First-principles data

PET-OMat-S (machine-learned potential) run on Mg2AlNbO6 [R3], R3 order with 54% unlike pairs finished: E_rel (reference: R3 ordering, 46% unlike pairs) = 10.19 meV/atom
PBE run on LuGa2AlO6 [R3], R3 order with 54% unlike pairs finished: E_rel (reference: R3 ordering, 46% unlike pairs) = -1.229 meV/atom